Calculated properties

With r²SCAN+rVV10, we obtain for Sc-doped wurtzite GaN with Sc on 16.7% of cation sites ((0001) film at 0% biaxial strain, one quasi-random Ga40Sc8N48 cell, uniform polarization reversal through the layered hexagonal structure) a c-axis spontaneous polarization, half the polarization change on switching of 126.2 μC/cm2, a mean anion travel with respect to the cation sublattice of 1.242 Å and an effective charge per anion over the polarisation reversal path of -2.99 e.
With r²SCAN+rVV10, we obtain for Sc-doped wurtzite AlN with Sc on 8.33% of cation sites (stress-free, one quasi-random Al44Sc4N48 cell, uniform polarization reversal through the layered hexagonal structure) a c-axis spontaneous polarization, half the polarization change on switching of 129.3 μC/cm2, a mean anion travel with respect to the cation sublattice of 1.155 Å and an effective charge per anion over the polarisation reversal path of -2.98 e.
With DFT (LDA), we obtain for Ga-doped wurtzite Al0.67Sc0.33N with Ga on 50% of cation sites (stress-free, one quasi-random Ga24Sc16Al8N48 cell, uniform polarization reversal through the layered hexagonal structure) a c-axis spontaneous polarization, half the polarization change on switching of 117.7 μC/cm2.
With DFT-PBEsol, we obtain for Sc-doped wurtzite GaN with Sc on 8.33% of cation sites ((0001) film at -3% biaxial strain, one quasi-random Ga44Sc4N48 cell, uniform polarization reversal through the layered hexagonal structure) a c-axis spontaneous polarization, half the polarization change on switching of 143.3 μC/cm2.
With r²SCAN+rVV10, we obtain for Sc-doped wurtzite AlN with Sc on 16.7% of cation sites ((0001) film at -3% biaxial strain, one quasi-random Al40Sc8N48 cell, uniform polarization reversal through the layered hexagonal structure) a c-axis spontaneous polarization, half the polarization change on switching of 139.9 μC/cm2, a mean anion travel with respect to the cation sublattice of 1.269 Å and an effective charge per anion over the polarisation reversal path of -2.90 e.
Calculations on Sc-doped wurtzite AlN with Sc on 41.7% of cation sites ((0001) film at +2% biaxial strain, one quasi-random Al28Sc20N48 cell, uniform polarization reversal through the layered hexagonal structure) with DFT-r2SCAN yield a c-axis spontaneous polarization, half the polarization change on switching of 86.2 μC/cm2.
With DFT (LDA), we obtain for wurtzite GaN with Y on 33.3% of the cation sites ((0001) film at -2% biaxial strain, one quasi-random Ga32Y16N48 cell, uniform polarization reversal through the layered hexagonal structure) a c-axis spontaneous polarization, half the polarization change on switching of 119.2 μC/cm2.
With DFT (LDA), we obtain for Y-doped wurtzite Al0.75Sc0.25N with Y on 16.7% of cation sites ((0001) film at -1% biaxial strain, one quasi-random Al28Sc12Y8N48 cell, uniform polarization reversal through the layered hexagonal structure) a c-axis spontaneous polarization, half the polarization change on switching of 105.1 μC/cm2.
Calculations on wurtzite AlN with Gd on 8.33% of the cation sites ((0001) film at +1% biaxial strain, one quasi-random Al44Gd4N48 cell, uniform polarization reversal through the layered hexagonal structure) with DFT-r2SCAN yield a c-axis spontaneous polarization, half the polarization change on switching of 122.3 μC/cm2.
Calculations on B-doped wurtzite GaN with B on 16.7% of cation sites ((0001) film at -1% biaxial strain, one quasi-random Ga40B8N48 cell, uniform polarization reversal through the layered hexagonal structure) with DFT (LDA) yield a c-axis spontaneous polarization, half the polarization change on switching of 148.9 μC/cm2.
Calculations on wz-AlN ((0001) film at -1% biaxial strain, uniform polarization reversal through the layered hexagonal structure) with DFT-r2SCAN yield a c-axis spontaneous polarization, half the polarization change on switching of 139.5 μC/cm2.
Calculations on Sc-doped wurtzite GaN with Sc on 25% of cation sites ((0001) film at 0% biaxial strain, one quasi-random Ga36Sc12N48 cell, uniform polarization reversal through the layered hexagonal structure) with r²SCAN+rVV10 yield a c-axis spontaneous polarization, half the polarization change on switching of 121.3 μC/cm2, a mean anion travel with respect to the cation sublattice of 1.211 Å and an effective charge per anion over the polarisation reversal path of -3.00 e.
Calculations on wz-GaN ((0001) film at -3% biaxial strain, uniform polarization reversal through the layered hexagonal structure) with DFT-r2SCAN yield a c-axis spontaneous polarization, half the polarization change on switching of 146.3 μC/cm2.
Calculations on wurtzite-type Al0.75Sc0.25N substituted with zinc on 12.5% of the cation sites and compensating nitrogen vacancies on 4.17% of the nitrogen sites (stress-free, one quasi-random Al30Sc12Zn6N46 cell, uniform polarization reversal through the layered hexagonal structure) with DFT-PBEsol yield a c-axis spontaneous polarization, half the polarization change on switching of 100.4 μC/cm2.
With DFT-PBEsol, we obtain for wurtzite AlN with B on 16.7% of the cation sites ((0001) film at +1% biaxial strain, one quasi-random Al40B8N48 cell, uniform polarization reversal through the layered hexagonal structure) a c-axis spontaneous polarization, half the polarization change on switching of 137.4 μC/cm2.
With DFT (LDA), we obtain for Mg-doped wurtzite ZnO with Mg on 33.3% of cation sites ((0001) film at +2% biaxial strain, one quasi-random Zn32Mg16O48 cell, uniform polarization reversal through the layered hexagonal structure) a c-axis spontaneous polarization, half the polarization change on switching of 75.1 μC/cm2.
Calculations on Ga-doped wurtzite Al0.75Sc0.25N with Ga on 8.33% of cation sites ((0001) film at +1% biaxial strain, one quasi-random Al32Sc12Ga4N48 cell, uniform polarization reversal through the layered hexagonal structure) with DFT (LDA) yield a c-axis spontaneous polarization, half the polarization change on switching of 111.6 μC/cm2.
With DFT-r2SCAN, we obtain for Ga-doped wurtzite Al0.67Sc0.33N with Ga on 16.7% of cation sites ((0001) film at -3% biaxial strain, one quasi-random Al24Sc16Ga8N48 cell, uniform polarization reversal through the layered hexagonal structure) a c-axis spontaneous polarization, half the polarization change on switching of 130.2 μC/cm2.
With DFT (LDA), we obtain for wurtzite GaN with Gd on 8.33% of the cation sites ((0001) film at 0% biaxial strain, one quasi-random Ga44Gd4N48 cell, uniform polarization reversal through the layered hexagonal structure) a c-axis spontaneous polarization, half the polarization change on switching of 129.5 μC/cm2.
With DFT-PBEsol, we obtain for Mg/O co-substituted wurtzite GaN (4.17% of cation sites Mg, 4.17% of anion sites O) (stress-free, one quasi-random Ga46Mg2N46O2 cell, uniform polarization reversal through the layered hexagonal structure) a c-axis spontaneous polarization, half the polarization change on switching of 130.5 μC/cm2.
Calculations on Mg-doped wurtzite ZnO with Mg on 50% of cation sites ((0001) film at -2% biaxial strain, one quasi-random Zn24Mg24O48 cell, uniform polarization reversal through the layered hexagonal structure) with DFT-PBEsol yield a c-axis spontaneous polarization, half the polarization change on switching of 89.5 μC/cm2.
With r²SCAN+rVV10, we obtain for wurtzite GaN with Sc on 50% of the cation sites (stress-free, one quasi-random Ga24Sc24N48 cell, uniform polarization reversal through the layered hexagonal structure) a c-axis spontaneous polarization, half the polarization change on switching of 100.9 μC/cm2, a mean anion travel with respect to the cation sublattice of 1.027 Å and an effective charge per anion over the polarisation reversal path of -3.10 e.
With DFT (LDA), we obtain for ZrO2 (Pca2₁) ((001) film at -3% biaxial strain, uniform polarization reversal with oxygen crossing the cation planes, through Pbcm) (remark: not checked against measurements) a c-axis spontaneous polarization, half the polarization change on switching of 65.4 μC/cm2.
With DFT-r2SCAN, we obtain for wurtzite GaN with Sc on 58.3% of the cation sites (stress-free, one quasi-random Sc28Ga20N48 cell, uniform polarization reversal through the layered hexagonal structure) a c-axis spontaneous polarization, half the polarization change on switching of 84.4 μC/cm2.